Calculated properties

r2SCAN+U gives monoclinic Cu3MgFe2O8 [C2/m, monoclinic] a cell volume per atom of 14.6 A^3/atom.
DFT-r2SCAN gives trigonal Mn5Co6Ga [P-3m1, trigonal] a G of 105 GPa and a modulus of elasticity of 265 GPa.
r2SCAN+rVV10, from the optical spectrum predicts that rhombohedral HfTiCN [R3m, rhombohedral] has a Drude plasma frequency of 6.21 eV.
DFT-r2SCAN gives BiCu3Mg2O6 [R-3c] a cell volume per atom of 12.6 A^3/atom.